{"compound": "TlTbS2", "space_group": "R-3m", "method": "r²SCAN+rVV10", "electron mass m* in the basal (ab) plane [m0]": 1.1, "electron m* (∥ c) [m0]": 0.94}
{"compound": "KCr₂Cl₆", "space_group": "P3̄1m", "method": "r²SCAN+U+rVV10", "electron mass m* in the basal (ab) plane [m0]": 9.5, "electron m* (∥ c) [m0]": 16}
{"compound": "Mn₅CrO₈", "space_group": "C2/m", "method": "r²SCAN+U", "electron effective mass m_e* along the b direction [m0]": 0.92, "electron m* (∥ c) [m0]": 1.5, "m_e* (⊥ bc) [m0]": 10}
{"compound": "C₁₂H₉BrN₄O", "space_group": "P1̄", "method": "r²SCAN+rVV10", "electron mass 27° off the [101̄] direction [m0]": 4.7, "electron mass 20° off the [11̄1] direction [m0]": 5.0, "electron mass 23° off the [111] direction [m0]": 12}